Calculated properties

| formula | system | functional | remark | integrated IR absorption intensity per cell, polarised along the surface normal [km/mol] |
|---|---|---|---|---|
| Q³ α-cristobalite SiO2(101) surface (4.9 SiOH nm⁻²) | band of the O-H stretch of hydrogen-bonded OH bonded to Si (the higher in wavenumber of 2 such; one mode per cell) at the reacting site after the step Sn-O-H* + HfCl4 → Sn-O-HfCl3* + HCl (earlier: SnCl4 binds at O-H and loses Cl as HCl, then H2O replaces the grafted group's Cl with OH, releasing HCl (three times)), computational cell 1.6 nm² in area | GGA-PBEsol | not checked against measurements; the product may have lower forms | 250 |